Calculated properties

With r2SCAN meta-GGA, we obtain for the Ca-Au-Bi compound Ca$_{4}$Au$_{3}$Bi [I4/mmm] a mean net atomic charge of Ca from Bader analysis of 1.39 e, a mean net atomic charge of Au from Bader analysis of -1.37 e and a mean net atomic charge of Bi from Bader analysis of -1.46 e.
Calculations on Nb2Pd9Al [P4/mmm] with r2SCAN meta-GGA yield a n(Nb 4d) per atom summed over filled states of 4.0, a Nb 4d-band center vs. E$_{F}$ (occupied states) of -3.66 eV, a n(Pd 4d) per atom summed over filled states of 9.2, a Pd 4d-band center vs. E$_{F}$ (occupied states) of -3.85 eV, a n(Al 3p) per atom summed over filled states of 2.0 and an Al 3p-band center vs. E$_{F}$ (occupied states) of -4.26 eV.
With r2SCAN+rVV10, we obtain for H$_{5}$As$_{3}$O$_{10}$ [P$\bar{1}$] a n(H 1s) per atom summed over filled states of 0.3, a centre of gravity of the occupied H 1s states with respect to the top of the valence band of -6.30 eV, a n(As 4s) per atom summed over filled states of 0.6, a centre of gravity of the occupied As 4s states with respect to the top of the valence band of -9.41 eV, a n(As 4p) per atom summed over filled states of 1.2 and a centre of gravity of the occupied As 4p states with respect to the top of the valence band of -5.24 eV.
With r2SCAN meta-GGA, we obtain for the V-Ni-Ga compound V$_{2}$NiGa [Immm] a n(Ga 4p) per atom summed over filled states of 2.7 and a Ga 4p-band center vs. E$_{F}$ (occupied states) of -3.29 eV.
Calculations on Ba$_{2}$TeI$_{2}$ [P$\bar{3}$m1] with r2SCAN+rVV10 yield an energy separation between the two highest valence bands of 0.00 eV.
Calculations on LaRh2GeSi [I4mm] with r2SCAN meta-GGA yield a formation enthalpy of -1.1 eV atom⁻¹.
With r2SCAN+rVV10, we obtain for RbNiPS$_{4}$ [I4/mcm] a P–S nearest-neighbor distance of 2.05 Å, a Ni–S nearest-neighbor distance of 2.20 Å and a Rb–S nearest-neighbor distance of 3.41 Å.
With r2SCAN meta-GGA, we obtain for the yttrium zirconium silicide YZrSi$_{2}$ [Amm2] a R(450 nm) of 45 %, a R(550 nm) of 43 %, a R(633 nm) of 45 % and a R(650 nm) of 45 %.
With r2SCAN meta-GGA, we obtain for the Ca-Al compound Ca$_{5}$Al$_{4}$ [C2/m] a mean net atomic charge of Ca from Bader analysis of 1.29 e and a mean net atomic charge of Al from Bader analysis of -1.62 e.
With r2SCAN meta-GGA, we obtain for the Zr-Pt-Al compound Zr$_{6}$PtAl$_{2}$ [P$\bar{6}$2m] a R(450 nm) of 59 %, a R(550 nm) of 53 %, a R(633 nm) of 53 % and a R(650 nm) of 53 %.
Calculations on the cesium rubidium cadmium fluoride CsRb$_{2}$CdF$_{6}$ [P$\bar{1}$] with r2SCAN meta-GGA yield a magnetic moment of 0.1 μB per atom.
With r2SCAN+U, we obtain for the magnesium indium tungsten oxide MgIn$_{6}$WO$_{12}$ [P$\bar{1}$] a mean atomic spin moment of tungsten including its induced spin density of 2 μB.
Calculations on Ta5VRh2 [P-4m2] with r2SCAN meta-GGA yield a shear modulus of 115 GPa, a Young modulus of 298 GPa, a Poisson's ratio ν of 0.29, a crystal density of 14.7 g/cm3, a bulk modulus under hydrostatic loading of 236 GPa and a universal anisotropy factor A$_{U}$ of 0.57.
Calculations on YPd8Zn2 [C2/m] with r2SCAN meta-GGA yield an unscreened free-carrier plasma energy ħω_p of 3.53 eV, a minimum unscreened ħω_p over polarizations of 3.11 eV, a localized surface plasmon resonance quality factor −ε$_{1}$/ε$_{2}$ at 633 nm of 0.17, a solar absorptance at zero transmittance of 39 %, a daylight transmittance of a 10 nm film of 22 % and a width of the hyperbolic frequency range of 0.00 eV.
With r2SCAN+rVV10, we obtain for La$_{4}$As$_{3}$Se [I4/mmm] a V$_{zz}$(Se) of 0.24 ×10²¹ V/m² and a quadrupole asymmetry parameter for selenium of 0.00.
Calculations on the cadmium iridium chloride CdIrCl$_{6}$ [C2] with r2SCAN+rVV10 yield a mean Bader atomic volume of cadmium of 15.9 Å3, a mean Bader atomic volume of iridium of 14.0 Å3 and a mean Bader atomic volume of chlorine of 27.5 Å3.